Task: estimate the r²SCAN molecular dynamics result for one impact of a neutral 25 eV Ar atom on fluorinated monoclinic HfO2(-111), with 18.3 F per nm², after adding 6.1 HF per nm² (0 K slab, normal-incidence trajectory whose line lies 1.12 Å from H 2.2 Å under the top and 0.58 Å from O 2.9 Å under the top, taken at the projectile's force maximum) (remark: the total energy wasn't well conserved; one trajectory, not a mean).
Answer: projectile's kinetic energy 11.90 eV

Task: estimate the r²SCAN molecular dynamics result for one impact of a neutral 25 eV Ar atom on β-phase Si3N4(0001), clean and reconstructed (0° off-normal, 0 K slab, initial line of flight 0.67 Å from N (z = 0.5 Å) and 1.64 Å from Si (z = 0.9 Å), depth z positive into the slab from the outermost host atom) (remark: one trajectory, not a mean).
Answer: kinetic energy of the impinging particle at a simulation time of 1.2 fs 25.00 eV, kinetic energy of the impinging particle at a simulation time of 7.1 fs 24.76 eV, kinetic energy of the impinging particle at a simulation time of 13.1 fs 22.85 eV, kinetic energy of the impinging particle at a simulation time of 19.7 fs 15.03 eV, kinetic energy of the impinging particle at a simulation time of 21.2 fs 12.85 eV and kinetic energy of the impinging particle at a simulation time of 29.4 fs 6.69 eV

Task: estimate the r²SCAN molecular dynamics result for one impact of a neutral 35 eV Ar atom on initially bare Si(100), with buckled dimers (p(2×2)), after adding 13.5 F per nm² (incident along the normal, aimed at a point 0.1 Å from the highest Si atom, on a line that passes 1.30 Å from F 0.8 Å above the top and 1.50 Å from F 0.6 Å above the top, slab at 0 K, depths below the host's highest atom, negative above it) (remark: one trajectory, not a mean).
Answer: kinetic energy of the impinging particle at a simulation time of 53 fs 1.78 eV, kinetic energy of the impinging particle at a simulation time of 73.4 fs 2.08 eV, kinetic energy of the impinging particle at a simulation time of 92.7 fs 2.23 eV and kinetic energy of the impinging particle at a simulation time of 111.5 fs 2.26 eV

Task: estimate the r²SCAN molecular dynamics result for one impact of a neutral 35 eV Ar atom on free h-BN monolayer in vacuum (incident along the normal, aimed at a point 0.1 Å from the middle of the widest gap between the top atoms, on a line that passes 1.35 Å from N at the top and 1.38 Å from B at the top, slab at 0 K, depths below the host's highest atom, negative above it) (remark: one trajectory, not a mean).
Answer: kinetic energy of the impinging particle at a simulation time of 1 fs 35.02 eV, kinetic energy of the impinging particle at a simulation time of 6 fs 34.67 eV, kinetic energy of the impinging particle at a simulation time of 11.1 fs 32.11 eV, kinetic energy of the impinging particle at a simulation time of 16.6 fs 22.02 eV, kinetic energy of the impinging particle at a simulation time of 19.2 fs 15.55 eV and kinetic energy of the impinging particle at a simulation time of 26.3 fs 4.26 eV

Q: What does r²SCAN molecular dynamics give for one impact of a neutral 35 eV Ar atom on bare MgO(100) (incident along the normal, aimed at a point 0.1 Å from the highest Mg atom, on a line that passes 0.10 Å from Mg at the top and 0.09 Å from O 2.1 Å below the top, slab at 0 K, depths below the host's highest atom, negative above it) (remark: the total energy wasn't well conserved; one trajectory, not a mean)?
A: The kinetic energy of the impinging particle at a simulation time of 1 fs is 35.03 eV, the kinetic energy of the impinging particle at a simulation time of 6 fs is 35.07 eV, the kinetic energy of the impinging particle at a simulation time of 11 fs is 35.03 eV, the kinetic energy of the impinging particle at a simulation time of 16 fs is 34.13 eV, the kinetic energy of the impinging particle at a simulation time of 21.3 fs is 23.69 eV and the kinetic energy of the impinging particle at a simulation time of 23.7 fs is 12.09 eV.

Q: What does r²SCAN molecular dynamics give for one impact of a neutral 35 eV Ar atom on bare Mo(110) (incident along the normal, aimed at a point 0.1 Å from the middle of the widest gap between the top atoms, on a line that passes 1.56 Å from Mo at the top and 1.72 Å from Mo at the top, slab at 0 K, depths below the host's highest atom, negative above it) (remark: one trajectory, not a mean)?
A: The kinetic energy of the impinging particle at a simulation time of 34.9 fs is 9.84 eV, the kinetic energy of the impinging particle at a simulation time of 47.7 fs is 1.33 eV, the kinetic energy of the impinging particle at a simulation time of 71 fs is 2.63 eV, the kinetic energy of the impinging particle at a simulation time of 103.4 fs is 4.01 eV, the kinetic energy of the impinging particle at a simulation time of 132.3 fs is 4.34 eV and the kinetic energy of the impinging particle at a simulation time of 160.6 fs is 4.36 eV.